Simulation summary

* LaCuMgSe3 (space group P21/m), electrons: HSE06 + SOC Seebeck coefficient at 300 K (doping 1e+18 per cm³) -417 μV/K, Seebeck coefficient at 300 K (doping 1e+19 per cm³) -224 μV/K, Seebeck coefficient at 300 K (doping 1e+20 per cm³) -73 μV/K